DFT results

AlN(10-10), with one F on each top Al and one H on each top N, surface Al atom (bonded to 3 N, and to Cl of the adsorbate; 1.5 Å below the adsorbate-free surface's top heavy atom) beside reacted BCl3 (split into BCl2F (with F from the slab, with no bond to the surface) and Cl (on Al)), coverage 1.08 per nm² | r2SCAN on r2SCAN+rVV10 geometries (remark: other products may be lower) | Bader charge of Al (ground state): 2.40 e | Bader charge of Al (with the core hole, counting its charge): 2.67 e